We ran CCSD(T)//ωB97X-D3(BJ) on the gas-phase ion-pair formation e⁻ + SbCl2(SMe) → SbCl(SMe)⁺ + Cl⁻ + e⁻ (remark: not checked against measurements) and found that its thermochemical threshold at 0 K is 7.29 eV. We ran LDA on tetragonal (P42/nmc) ZrO2 with Ga on 12.5% of the cation sites and compensating vacancies on 3.12% of the O sites (stress-free, one quasi-random Zr28Ga4O62 cell) (remark: the same calculation in r2SCAN+rVV10 missed its lab check; the polar phase is strongly distorted; the tetragonal cell is distorted, and is tetragonal only on average) and found that its E − E_Pca2_1 is -46.9 meV per formula unit. We ran transition-state theory on rev-vdW-DF2//r2SCAN+rVV10 on the reaction [C6H5S]* + Mo(CO)6 → [C6H5S]Mo(CO)5* + CO at a full inhibitor layer of benzenethiol (bound by PhSH + NH2* → C6H5S* + NH3; 3.4 per nm²), less one molecule per cell, on a-Si3N4 with 4.3 NH2/nm² and 4.3 NH/nm² (1.16 nm² cell, gas at 10 Pa) (remark: not checked against measurements; from a constrained structure, not a true saddle; its edge-sharing tetrahedra may be unusually reactive; one patch of a glass that a learned potential made; the slab has a lower form; with estimated vibrations) and found that its log₁₀ of the net reaction rate per surface site (s⁻¹) at 150 °C, side reactions ignored is -24.5, its log₁₀ of the net reaction rate per surface site (s⁻¹) at 250 °C, side reactions ignored is -20.0 and its log₁₀ of the net reaction rate per surface site (s⁻¹) at 350 °C, side reactions ignored is -16.9. When a Zn atom (bonded to 4 O; 3.16 Å from the defect) at an O vacancy holding one H (charge -1; as H on metal; the missing O was bonded to 1 In, 1 Ga and 1 Zn; nearest metals Ga at 1.8 Å, Zn at 2.1 Å, In at 2.3 Å, Zn at 2.9 Å and Zn at 3.2 Å) in amorphous InGaZnO4 with a low mass density of 5.24 g cm⁻³ is calculated with HSE06 on r2SCAN geometries (remark: such values missed their lab check; a learned potential made the glass; it may ionize in a larger cell; metals trap two of the electrons, and in HSE06 such forms are almost never as stable as charge +1), the C_Q (e²qQ/h) of ⁶⁷Zn is 20.8 MHz. When the gas-phase dissociative electron attachment e⁻ + As(OEt) → As⁻ + OEt is calculated with B2GP-PLYP-D3(BJ)//ωB97X-D3(BJ) (remark: not checked against measurements; a structure keeps a stray imaginary mode), the thermochemical threshold at 0 K is 2.03 eV. When Si(110), with one H on each top Si atom, after replacing 2.4 H per nm² by Cl (1.25 nm² cell) is calculated with r2SCAN+rVV10 (remark: from a provisional projection), the initial mean ICOHP of intact Si–Si backbonds, surface Si later bonded to 1 added Cl is -5.56 eV and the mean ICOHP of the intact Si–Si back bonds after modification, for surface Si bonded to 1 added Cl is -5.56 eV. We ran transition-state theory on rev-vdW-DF2//r2SCAN+rVV10 on the reaction AlEt3 → AlEt2* + Et* (AlEt3 = triethylaluminium) on W (110), bare (1.13 nm² cell, gas at 10 Pa) (remark: this method missed its lab check on sticking probabilities; a lower path may exist; a lower, reacted state exists; the saddle may be that of another motion) and found that its log₁₀ of the net reaction rate per surface site (s⁻¹) at 150 °C, side reactions ignored is 4.4, its log₁₀ of the net reaction rate per surface site (s⁻¹) at 250 °C, side reactions ignored is 4.3, its log₁₀ of the net reaction rate per surface site (s⁻¹) at 350 °C, side reactions ignored is 4.3 and its log₁₀ of the net reaction rate per surface site (s⁻¹) at 450 °C, side reactions ignored is 4.0. When the conversion of adsorbed CH3CHO and adsorbed oxygen into adsorbed CH2CHO and adsorbed OH on Mo(110) is calculated with r2SCAN+rVV10//rev-vdW-DF2 (remark: not checked against measurements), the reaction energy with each species adsorbed separately is 0.62 eV. We ran LAK on r2SCAN geometries on a Zn atom (bonded to 4 O; 3.79 Å from the defect) at an O vacancy (charge 0; the missing O was bonded to 4 Zn; nearest metals Zn at 1.4 Å, Zn at 1.9 Å, Zn at 1.9 Å, Ga at 3.3 Å and Zn at 3.5 Å) in gallium zinc oxide (amorphous, 1 Ga per 5 Zn) (remark: such values missed their lab check; a learned potential made the glass) and found that its C_Q (e²qQ/h) of ⁶⁷Zn is -36.5 MHz. When H interstitial in amorphous In-Ga-Zn-O (In:Ga:Zn = 4:2:3) (charge -1, as a hydroxyl whose O is bonded to Zn at 2.12 Å, In at 2.22 Å, In at 2.38 Å, with the next O 1.88 Å from H) is calculated with r²SCAN (remark: a learned potential made the glass; this method's wavenumbers just missed their lab check), the harmonic O-H stretching frequency is 3528 1/cm, the O-H bond length is 0.975 Å and the H Bader charge is 0.60 e. We ran r2SCAN+rVV10 on the (10-10) 180° domain wall in wurtzite Al0.750Yb0.250N (the zigzag inversion boundary IDB*, one random arrangement of 216 sites) and found that its ⟨d(Al)⟩ in the domain interior is 1.917 Å, its ⟨d(Yb)⟩ in the domain interior is 2.203 Å, its average bond length of Al at the domain wall is 1.907 Å and its average bond length of Yb at the domain wall is 2.219 Å. When a two-atom system of uncharged B and Ni in free space (lowest electronic state found, head-on collision, by centre-of-mass energy) is calculated with scalar-relativistic r2SCAN (remark: not checked against measurements), the distance of closest approach at 1000 eV is 0.3178 Å and the distance of closest approach at 3000 eV is 0.1959 Å. We ran r2SCAN ΔSCF on r2SCAN+rVV10 geometries on an F atom (in F5Mo; bonded to Mo; one of 2 alike) of the adsorbed product of the step MoF6 → MoF5* + F* on clean α-Al2O3(0001) (coverage 0.73 per nm²) (remark: not checked against measurements; the product may have lower forms; less sure, as electrons probably drifted into a level that the hole pulls down) and found that its F 1s binding energy shift relative to F bonded to Mo in gas-phase MoF6 is -3.50 eV and its final-state contribution to the F 1s core-level shift relative to F bonded to Mo in gas-phase MoF6 is -1.73 eV. We ran HSE06 ΔSCF on r2SCAN+rVV10 geometries on a surface Ge atom (bonded to 3 Si; level with the surface's top heavy atom) of bare Si0.5Ge0.5(100) in the p(2×2) buckled-dimer reconstruction (remark: one random arrangement of the alloy; a 3p hole stands in for the 3d one) and found that its Ge 3d5/2 photoelectron peak position on a vacuum-referenced binding-energy scale calibrated with one experimental line is 33.39 eV and its ΔEB(Ge 3d5/2) relative to the substrate line is -0.55 eV. We ran HSE06 on Er on Zr's site in ZrSiO4 (space group I41/amd) and found that its shortest Er–O separation, defect charge +1 is 2.13 Å, its off-center displacement of Er (charge state +1) is 0.22 Å, its shortest Er–O separation, defect charge -1 is 2.23 Å and its off-center displacement of Er (charge state -1) is 0.00 Å. When the reaction Ru(EtCp)2 → C14H17Ru* + H* (by C-H scission; Ru(EtCp)2 = bis(ethylcyclopentadienyl)ruthenium) at a full inhibitor layer of N,N-dimethylaniline (bound by PhNMe2 → C8H10N* + ½ H2; 1.9 per nm²), less one molecule per cell, on Ru (0001), bare (1.57 nm² cell, gas at 10 Pa) is calculated with transition-state theory on r2SCAN+rVV10 (remark: not checked against measurements; from a constrained structure, not a true saddle; with estimated vibrations), the log10 of the back-reaction rate constant in s⁻¹ at 250 °C is 6.0 and the base-10 logarithm of the reactive sticking coefficient, 250 °C is 0.0.